First-principles data

Task: estimate the DFT-r2SCAN result for the (010) surface of BaCu2Al [Pmmn] (3.5 Å film).
Answer: γ<sub>surf</sub> 1.01 J/m2

Task: estimate the HSE12s result for the (10-11) surface of Ca5Pb3 [P63/mcm] (10.4 Å film) (remark: doubtful: it includes the strain energy of another functional's geometry).
Answer: γ<sub>surf</sub> 0.58 J/m2

Task: estimate the r²SCAN+SOC result for RhCu<sub>5</sub>(0 1 0) [C2/m, monoclinic] (7.3 Å slab) (remark: doubtful: it includes the strain energy of another functional's geometry).
Answer: γ<sub>surf</sub> 1.88 J/m2

Q: What does optPBE-vdW give for BaPd<sub>2</sub>Ga(11-20) [R-3m, rhombohedral] (4.4 Å slab) (remark: doubtful: it includes the strain energy of another functional's geometry)?
A: The γ<sub>surf</sub> is 0.85 J/m2.

Q: What does MACE-MPA-0 (machine-learned potential) give for Co<sub>4</sub>PdAl<sub>5</sub>(1 1 0) [P4/mmm, tetragonal] (7.9 Å slab)?
A: The γ<sub>surf</sub> is 1.83 J/m2.

Task: estimate the PET-MAD-S 1.6 (machine-learned potential) result for SrAg<sub>2</sub>In<sub>5</sub>(0 1 0) [Immm, orthorhombic] (12.2 Å slab).
Answer: γ<sub>surf</sub> 0.73 J/m2

Task: estimate the DFT-PBEsol result for the (110) surface of Mn2Zn5 [C2/c] (8.6 Å film) (remark: not the ground state).
Answer: γ<sub>surf</sub> 1.48 J/m2

Task: estimate the DFT-PBEsol result for Sc<sub>2</sub>N(0 0 1) [I4<sub>1</sub>/amd, tetragonal] (4.7 Å slab).
Answer: γ<sub>surf</sub> 1.34 J/m2

Q: What does DFT-PBEsol give for VCo<sub>8</sub>(1 1 0) [I4/mmm, tetragonal] (10.4 Å slab) (remark: doubtful)?
A: The γ<sub>surf</sub> is 3.00 J/m2.

Q: What does DFT (LDA) give for Na<sub>2</sub>CdSiSe<sub>4</sub>(0 0 1) [I-42m, tetragonal] (9.9 Å slab) (remark: doubtful: it includes the strain energy of another functional's geometry)?
A: The γ<sub>surf</sub> is 0.84 J/m2.

Task: estimate the SevenNet-l3i5 (machine-learned potential) result for the (101) surface of Cs2TeI4 [I4/mmm] (6.4 Å film).
Answer: γ<sub>surf</sub> 0.02 J/m2

Task: estimate the WC result for the (11-20) surface of LaPbSbO6 [P312] (5.5 Å film) (remark: doubtful: it includes the strain energy of another functional's geometry).
Answer: γ<sub>surf</sub> 0.96 J/m2